## Bi1 O4 Y1 in P21/c
r2SCAN with spin–orbit coupling results
remark: The undoped crystal's own electrons and holes change the coefficient by 10 μV/K or more up to 10¹⁸ per cm³ at 900 K, and the second set's often at heavier doping and lower temperature too. Those values hang on the gap, and on giving electrons and holes the same relaxation time. r2SCAN usually makes a gap too narrow. HSE06 gives these bands a gap of 2.29 eV; The holes are so heavy that they may hop rather than move in bands, which the calculation assumes
S (undoped, τ ∝ 1/DOS, 900 K): -747 μV K⁻¹

## Dy1 Te2 Tl1 in R-3m, temperature: 300 K
r2SCAN+rVV10 results
median free path ℓ of the phonons that carry heat: 17 nm
median v_g of heat-carrying phonons: 1.4 km/s
median τ_ph (heat carriers): 11 ps

## Al1 B3 Ca1 O7 in Cmme
DFT-r2SCAN results
root-mean-square displacement of calcium atoms along a at 298 K: 0.093 angstrom
RMS atomic displacement (Ca, b axis, 298 K): 0.087 angstrom
rms thermal displacement of Ca atoms parallel to c at 298 K: 0.087 angstrom
root-mean-square displacement of aluminum atoms along a at 298 K: 0.064 angstrom
RMS atomic displacement (Al, b axis, 298 K): 0.053 angstrom
rms thermal displacement of Al atoms parallel to c at 298 K: 0.051 angstrom

## Se6 Ti1 Zr2 in C2/m, p-type carriers
HSE06 with spin–orbit coupling results
thermoelectric power at 600 K and a carrier density of 1e+18 cm⁻³: 321 μV K⁻¹
thermoelectric power at 600 K and a carrier density of 1e+19 cm⁻³: 330 μV K⁻¹
thermoelectric power at 600 K and a carrier density of 1e+20 cm⁻³: 168 μV K⁻¹
thermoelectric power at 600 K and a carrier density of 1e+21 cm⁻³: 55 μV K⁻¹